HSE06 predicts that orthorhombic N$_{2}$ThZn (Pnma) has a computed least direct gap of 1.81 eV, a density of 9.89 g/cm³ and an energy above competing phases of -9 meV/atom.